Simulation summary

| crystal | case | method | remark | energy change from the stoichiometric interface (relative to N2 at 0 K, uncorrected) [eV per N removed] |
|---|---|---|---|---|
| a shorted capacitor of wurtzite AlN (0001) between Ti-ended TiN(111) electrodes | 8 cation planes thick, rock-salt TiN strained to fit the film, abrupt single-domain model, with 1/3 N removed for each outermost cation at its top interface, polarized toward the top interface | LDA on r²SCAN+rVV10 geometries | not checked against measurements; includes any change in the interface's reconstruction | 4.13 |